Calculated properties

r²SCAN run on CuTe₄Ti₂ (space group I4₁/amd), In_Cu, 1 in 4 finished: cell parameter a = 8.141 angstrom, unit-cell edge length c = 11.48 angstrom, avg. dopant–NN distance (4 neighbors) = 2.784 angstrom, lattice volume change on a per-atom basis = 3.690 %
GGA-PBEsol run on PtScSn, (10-10) slab, about 8 Å thick, with Ni for the outermost Pt finished: average nearest-neighbor distance ⟨dNN⟩ = 2.612 angstrom, thickness t measured between outermost atomic centres = 6.711 angstrom, nearest-neighbor distance between a substituted site and the rest of the film = 2.464 angstrom